{"formula": "tetragonal Pd-Cu compound PdCu2", "sg": "I4/mmm, #139", "xc": "r²SCAN", "phonon-induced electrical resistivity parallel to the basal plane at 300 K [μΩ·cm]": 2.253, "c-axis ρe-ph at 300 K [μΩ·cm]": 1.845, "total EPC strength λ": 0.100, "average distance an electron travels between collisions at 300 K [nm]": 50.52}